Calculated properties

## GaAs–ZnSTe (Te fraction 0.5625) heterointerface on a (110) GaAs substrate
HSE06 + spin-orbit coupling results
valence band offset E_v(GaAs) − E_v(ZnS0.4375Te0.5625): 0.322 eV
computed bandgap of GaAs: 1.30 eV
computed bandgap of ZnS0.4375Te0.5625: 2.04 eV

## β-Ga2O3–β-AlGaO3 heterointerface on a (−201) β-Al0.5Ga1.5O3 substrate
a dielectric-dependent hybrid + spin-orbit coupling results
remark: this method failed a lab check: barrier for holes
valence band offset E_v(β-Ga2O3) − E_v(β-AlGaO3): 0.196 eV

## GeSn (Sn fraction 0.0625)–AlGaAs (Al fraction 0.4375) heterointerface on a (110) GaAs substrate
HSE06 + spin-orbit coupling results
valence band offset E_v(Ge0.9375Sn0.0625) − E_v(Al0.4375Ga0.5625As): 1.02 eV
computed bandgap of Ge0.9375Sn0.0625: 0.483 eV
computed bandgap of Al0.4375Ga0.5625As: 1.92 eV

## AlGaN (Al fraction 0.4375)–AlGaN (Al fraction 0.6875) heterointerface on a (0001) AlN substrate
HSE06 + spin-orbit coupling results
remark: this method failed a lab check: barrier for holes
valence band offset E_v(Al0.4375Ga0.5625N) − E_v(Al0.6875Ga0.3125N): 0.186 eV